Simulation summary

| compound | space group | system | method | remark | result |
|---|---|---|---|---|---|
| Ti5Ru6Zn | C2/m, #12 | niobium on the titanium site (Nb_Ti) (site 2 of 3), 1 out of 10 | r²SCAN | - | electronic density of states near the Fermi level (within about 0.4 eV) 0.427 states/eV per atom |
| Cu2PdGeSe4 | I-42m, #121 | arsenic on the selenium site (As_Se), 1 out of 16 | r2SCAN+rVV10 | doubtful: it includes the strain energy of another functional's geometry | substitutional energy 0.51 eV |
| CaMg2Cu4 | I4/mmm, #139 | (1 0 0)-oriented surface, 9.9 Å thick film | SG4 | doubtful: it includes the strain energy of another functional's geometry | specific surface energy 1.31 J/m2 |
| Sc2O | P-3m1 | (11-20) surface, 8.0 Å film | LDA | - | electronic density of states near the Fermi level (within about 0.2 eV) 1.068 states/eV per atom |
| CuIn4 | P4/nbm, #125 | - | HSEsol | - | theoretical band-gap energy 0.00 eV |
| beta-InSe | - | silicon on the indium site (Si_In), 1 out of 16 | LDA | doubtful: it includes the strain energy of another functional's geometry | substitutional energy 1.50 eV |
| CoNiCu3 | R3m, #160 | (11-20)-oriented surface, 7.4 Å thick film | HSE06 | - | theoretical band-gap energy 0.00 eV |
| SrCu | R-3m, #166 | - | PBEsol | - | electronic density of states near the Fermi level (within about 0.2 eV) 0.582 states/eV per atom |